{"formula": "monoclinic TlCu(SO4)(OH)", "sg": "P21/m, no. 11", "xc": "r2SCAN+U+rVV10", "E_form [eV atom⁻¹]": -1.3}
{"formula": "orthorhombic Tl2Ag2F7", "sg": "Cmmm, no. 65", "xc": "r2SCAN", "E_form [eV atom⁻¹]": -1.7}